DFT results

With HSE06, we obtain for the vacancy–vacancy complex (VLa–VO) in rhombohedral perovskite AlLaO₃ (lowest formation energy configuration for each q) (remark: rough, as the host's stress is far from linear; depends on the cell's size; one charge is only metastable; not checked against measurements) a pressure coefficient of the transition level's height above the valence band (+1/0) of -21 meV/GPa and a pressure coefficient of the transition level's depth below the conduction band (+1/0) of 12 meV/GPa.